| Formula | System | Method | Remark | Average N–Si bond length [angstrom] | Mean d(Si-Si) [angstrom] | Average N–Ta bond length [angstrom] | Average Si–Ta bond length [angstrom] | Mean d(Ta-Ta) [angstrom] |
|---|---|---|---|---|---|---|---|---|
| amorphous phase of Ta36Si14N50 | spin-degenerate, interatomic distances up to the covalent bond length sum r_A + r_B plus 0.45 Å | r2SCAN | a learned potential made the glass | 1.76 | 2.46 | 2.16 | 2.83 | 3.23 |